First-principles data

| formula | system | method | remark | result |
|---|---|---|---|---|
| second intermediate in the aqueous cleavage of the Ge-O bond of GeF3-OSi(OH)3 (a cluster model of a silicate of Ge) by F⁻ | 3 further explicit waters, etchant at 1 mol/L, associative path; at this point: adduct | ωB97M-V/SMD//B3LYP-D4 | - | bond order (Wiberg) of the Ge–O linkage to the departing fragment 0.61; IAO charge on the central Ge atom 1.85 e; q<sub>IAO</sub>(leaving O) -1.01 e |
| single TaOI<sub>2</sub> sheet adopting the NbOI<sub>2</sub> crystal structure | structure relaxed starting from a polar configuration | HSE06 on r²SCAN+rVV10 geometries | not checked against measurements; it has no polar well | valence band maximum relative to the vacuum above (at X) -5.651 eV; E<sub>CBM</sub> at Y w.r.t. the vacuum above the top surface -3.834 eV |
| O2 adsorbed on bare WC(0001), ending in W | coverage 1.14 per nm², intact | RPBE | the same calculation in r2SCAN+rVV10 missed its lab check; at best metastable, as a reacted form is lower in r2SCAN+rVV10 | E<sub>ads</sub> (negative for stable adsorption) -0.73 eV |
| polar orthorhombic (Pca21) ZrO2 with Sc on 12.5% of the cation sites and W on 6.25% of the cation sites | stress-free, one quasi-random Zr26Sc4W2O64 cell, uniform polarization reversal through the tetragonal structure | r²SCAN+rVV10 | - | volume per cation at the transition state 34.00 Å³; computed bandgap (at the transition state) 2.95 eV |
| SiHCl<sub>3</sub> on α-cristobalite SiO<sub>2</sub> (101) with 4.9 F per square nanometre | intact molecule, surface coverage 0.61 nm^-2 | r²SCAN+rVV10 | - | distortion energy of the surface on adsorption 0.00 eV; molecular deformation energy on adsorption 0.00 eV; adsorbate-surface interaction energy E<sub>int</sub> at the adsorbed geometry -0.37 eV; nonlocal dispersion contribution to the adsorption energy -0.24 eV; adsorption-induced change in zero-point energy 0.01 eV; highest harmonic ν̃ of the adsorbate 2308 cm-1 |
| amorphous oxide of In and Ga in the atomic ratio 2:1 | O atom (bonded to 3 In and 1 Ga; 3.20 Å from the defect) at interstitial H (charge +1; as a hydroxyl; nearest metals Ga at 2.4 Å, In at 2.6 Å, Ga at 2.8 Å, Ga at 2.9 Å and In at 3.0 Å) | r²SCAN | such values missed their lab check; a learned potential made the glass | ¹⁷O quadrupole coupling constant (C_Q) 3.18 MHz; EFG asymmetry parameter η 0.84 |
| third intermediate in the aqueous cleavage of the Si-O bond of SiF3-OGa(OH)2(H2O) (a cluster model of a silicate of Ga) by HF2⁻ | 3 further explicit waters, etchant at 1 mol/L, associative path; at this point: adduct | ωB97M-V/SMD//B3LYP-D4 | - | bond order (Wiberg) of the Si–O linkage to the departing fragment 0.44; IAO charge on the central Si atom 2.00 e; q<sub>IAO</sub>(leaving O) -0.83 e |
| an adatom of Y on free-standing monolayer 1T-PtSe2 | - | HSE | - | favoured charge state q for E<sub>F</sub> in the middle of the gap 0.00 e; maximum stable defect charge q<sub>max</sub> 1 e; lowest accessible stable charge state q -1 e |
| InN(000-1) with adsorbed H | reaction GaH(g) + H* → GaH2* (insertion in a surface bond) at a surface N atom, fractional H surface coverage 0.75, slab supercell with 1.30 nm² surface area per side | RPBE//r²SCAN+rVV10 | not checked against measurements | energy of adsorption before reaction, with negative values for bound states -0.90 eV; reaction energy from separated reactants to product -0.76 eV |
| β-Si<sub>3</sub>N<sub>4</sub>(0001) with 6.0 Si-H and 6.0 NH per 100 Å² | etch step (*N)2(*NH)SiH + HF(g) → (*N)2(*NH)SiF + H2(g) (HF replacing H), supercell cross-section 1.50 nm² | transition-state theory on HSE06-D3(BJ)//r²SCAN+rVV10 with a CCSD(T) cluster correction | r2SCAN+rVV10 missed its lab check on barriers | decadic logarithm of the barrier-crossing frequency per vacant site in s⁻¹ from the gas at 1 Torr and 25 °C -21.0; decadic logarithm of the barrier-crossing frequency per vacant site in s⁻¹ from the gas at 1 Torr and 250 °C -10.8; decadic logarithm of the barrier-crossing frequency per vacant site in s⁻¹ from the gas at 1 Torr and 600 °C -5.4; log10 of the forward rate constant (s⁻¹) at 25 °C, starting from the adsorbed reactant -17.6; log10 of the forward rate constant (s⁻¹) at 250 °C, starting from the adsorbed reactant -4.7; log10 of the forward rate constant (s⁻¹) at 600 °C, starting from the adsorbed reactant 2.2 |
| intermediate in the aqueous cleavage of the Si-Ge bond of SiH2-Ge on an edge of a ten-atom cage cut from silicon and capped with H, as on a (100) face, with Si elsewhere (a cluster model of SiGe) by OH⁻ | 3 further explicit waters, etchant at 1 mol/L, direct path with no adduct; at this point: with the bond broken and a new group on the center | ωB97M-V/SMD//B3LYP-D4 | - | IAO charge on the central Si atom 0.87 e; q<sub>IAO</sub>(leaving Ge) -0.48 e; WBI of the newly formed Si–O bond 0.73 |
| clean m-ZrO<sub>2</sub>(-111) | S atom (in F3S; bonded to 3 F, and to O of the surface) of reacted SF4 (split into F3S (on O and Zr) and F (on Zr)), surface coverage 0.75 nm⁻² | r²SCAN ΔSCF on r²SCAN+rVV10 geometries | its lab check passed, but had no case like this; other products may be lower; less sure, as electrons probably drifted into a level that the hole pulls down | S 2p3/2 core-level binding energy (CLBE, from the surface's pre-adsorption vacuum level, aligned to one measured peak) 174.45 eV |
| Cd-substituted ZnS in the zinc blende structure, with a Cd cation site fraction of 8.33% | stress-free, Zn<sub>44</sub>Cd<sub>4</sub>S<sub>48</sub> SQS supercell, one configuration | LDA | not checked against measurements | a-axis lattice constant 5.334 Å |
| the product complex of the gas-phase protolysis AlHCl2 + H2 → AlH2Cl + HCl | singlet | r²SCAN-D4//ωB97X-D3(BJ) | not checked against measurements | enthalpy minus the summed enthalpies of the isolated reactants, all at 298 K 122.0 kJ mol⁻¹ |
| amorphous In-Ga-Zn oxide (In:Ga:Zn = 5:1:3) | Zn atom (bonded to 5 O; 3.47 Å from the defect) at an O vacancy holding one H (charge +1; as H on metal; the missing O was bonded to 2 In and 2 Zn; nearest metals Zn at 1.8 Å, In at 2.2 Å, In at 2.2 Å, Zn at 2.9 Å and Zn at 3.5 Å) | HSE06 on r²SCAN geometries | such values missed their lab check; a learned potential made the glass | ⁶⁷Zn quadrupole coupling C_Q (eQV_zz/h) -15.8 MHz |
| amorphous oxide of Ga and Zn in the atomic ratio 5:1 | Zn atom (bonded to 4 O at 1.92 to 2.04 Å), non-defective cell, melt-quench realization 7 | r²SCAN | such values missed their lab check; a learned potential made the glass | ⁶⁷Zn quadrupole coupling C_Q (eQV_zz/h) -18.6 MHz; EFG asymmetry parameter η 0.84 |
| rutile GeO<sub>2</sub> | N incorporated on the O sublattice neighboring N incorporated on the O sublattice, charge +1, spin 1/2, about C1 symmetry, nucleus: Ge with 5 O at 1.84 to 1.93 Å and 1 N at 1.93 Å, 1.93 Å from the atom with the most spin | HSE | this charge is never the stable one; the isotropic part lacks core polarization | ⁷³Ge isotropic HF parameter a 15.4 MHz; b(⁷³Ge) (hyperfine tensor with A∥ = a + 2b) 0.39 MHz |
| a single Nb adatom on monolayer MoSe2 | - | HSE06+D3(BJ)//r²SCAN+rVV10 | the same calculation in r2SCAN+rVV10 missed its lab check on metal adatoms | adsorption energy relative to the free atom (negative = bound) -2.434 eV |
| indium at the Σ5 (210)[001] symmetric tilt grain boundary in fcc iridium | 1 solute atom per 0.83 nm² | RPBE | the same calculation in r2SCAN missed its lab check | minimum segregation energy over all sites, relative to a substitutional site in bulk Ir (negative if bound) -1.14 eV |
| pseudomorphic Al<sub>0.25</sub>Ga<sub>0.75</sub>As/GaAs(001) | Al atom (bonded to 1 Ga at 2.41 Å and 3 As at 2.46 Å; bonded to the added Ga; 3.5 Å into the Al0.25Ga0.75As from the interface) at Ga on As's site (charge -1; spin moment 1 μB; 4.9 Å into the Al0.25Ga0.75As from the interface) in a stack | HSE | one small model of the interface; the alloy is an ordered stand-in; not converged with the cell's size | net charge on Al from ground-state IAO population analysis 0.21 e |
| Ti–N bond cleavage in Ti(OH)<sub>3</sub>-NHTi(OH)<sub>3</sub> (a cluster model of an oxidized titanium nitride surface) by HF in aqueous solution | 1 M etchant, 3 more waters treated explicitly, bond from the metal to the incoming group forms first | LC-ωPBE-D3(BJ)/SMD//B3LYP-D4 | this method missed its lab check; the change with temperature is unreliable; rough, as its top isn't a saddle; the metal has fewer neighbors than in many solids, so may react far more easily than its film; the metal may hold too few waters; ωB97M-V's barriers on metals are below measured ones; forms with a further bridge, which can be much lower, were left out | per-bond log10 TST rate (rate in s⁻¹) for 1 M etchant at T = 80 °C 9.0 |
| hydrolytic cleavage of the aluminum–oxygen bond of the Al<sub>2</sub>O<sub>3</sub> model compound Al(OH)F(H<sub>2</sub>O)-OAl(OH)<sub>2</sub>(H<sub>2</sub>O) by H<sub>3</sub>O⁺ in aqueous acid | explicit solvation by 3 extra waters, 1 molar etchant, hydrolytic mechanism | r²SCAN-D4/SMD//B3LYP-D4 | this method missed its lab check; includes the metal's uptake of water; the metal may hold too few waters; forms with a further bridge, which can be much lower, were left out | ΔG<sub>PC</sub> relative to isolated reactants (T = 25 °C) -45.3 kJ mol⁻¹ |
| shorted capacitor of polar (Pca21) Hf0.5Zr0.5O2 (001) on Ti-ended TiN(111) and under Ta(110) | 8 cation planes thick, ordered alloy, rock-salt TiN and bcc Ta strained to fit the film, abrupt single-domain model, polarization counted from cubic fluorite | r²SCAN+rVV10 | not checked against measurements | lower principal strain of the bottom electrode to fit the film (positive if tensile) 1.2 %; higher principal strain of the bottom electrode to fit the film (positive if tensile) 1.4 %; lower principal strain of the top electrode to fit the film (positive if tensile) -4.0 %; higher principal strain of the top electrode to fit the film (positive if tensile) -2.2 % |
| adlayer of atomic N on Al/Cu-terminated η2-CuAl(001) (axes b < c < a) | cell cross-section 1.23 nm^2 | rev-vdW-DF2 | not checked against measurements; the surface itself rearranges; at best metastable in rev-vdW-DF2 | average formation energy per adsorbate at a coverage of 11.4 nm⁻², relative to gas-phase N<sub>2</sub> -0.58 eV; average formation energy per adsorbate at a coverage of 12.2 nm⁻², relative to gas-phase N<sub>2</sub> -0.44 eV |